Q: What does r2SCAN give for Ag4Ga2Al (P-1)?
A: The quadrupole coupling size (Al) is 4.09 MHz and the highest NQR line (Al) is 1.11 MHz.

Q: What does r2SCAN+U give for SrNi(SeO4)2 (R-3)?
A: The quadrupole coupling size (Ni) is 2.70 MHz, the highest NQR line (Ni) is 1.35 MHz, the field gradient Vzz (Se) is -1.15 ×10²¹ V/m² and the field gradient's asymmetry (Se) is 0.00.

Q: What does r2SCAN+U give for Sr3Mn2ScO9 (P-3m1)?
A: The quadrupole coupling size (Sc) is 2.07 MHz and the highest NQR line (Sc) is 0.443 MHz.

Q: What does r2SCAN give for K2LaNb6Cl18 (R-3)?
A: The quadrupole coupling size (La) is 0.430 MHz, the highest NQR line (La) is 0.092 MHz, the field gradient Vzz (Nb) is -6.58 ×10²¹ V/m², the field gradient's asymmetry (Nb) is 0.36, the quadrupole coupling size (Nb) is 50.9 MHz and the highest NQR line (Nb) is 8.40 MHz.

Q: What does r2SCAN give for EuCu2SiS4 (I-42m)?
A: The quadrupole coupling size (Cu) is 27.9 MHz, the highest NQR line (Cu) is 14.0 MHz, the field gradient Vzz (Si) is 0.24 ×10²¹ V/m², the field gradient's asymmetry (Si) is 0.00, the field gradient Vzz (S) is 8.70 ×10²¹ V/m² and the field gradient's asymmetry (S) is 0.83.

Q: What does r2SCAN+rVV10 give for Cs2RbTl3Br6 (C2/m)?
A: The quadrupole coupling size (Rb) is 5.45 MHz and the highest NQR line (Rb) is 2.77 MHz.

Q: What does r2SCAN give for CsNaAc2O4 (Cmcm)?
A: The quadrupole coupling size (Na) is 4.60 MHz, the highest NQR line (Na) is 2.45 MHz, the field gradient Vzz (Ac) is 22.8 ×10²¹ V/m² and the field gradient's asymmetry (Ac) is 0.47.

Task: estimate the r2SCAN result for BaLaCuO3 (Cmcm).
Answer: quadrupole coupling size (La) 104 MHz, highest NQR line (La) 21.2 MHz, field gradient Vzz (Cu) -12.6 ×10²¹ V/m², field gradient's asymmetry (Cu) 0.24, quadrupole coupling size (Cu) 67.1 MHz and highest NQR line (Cu) 33.9 MHz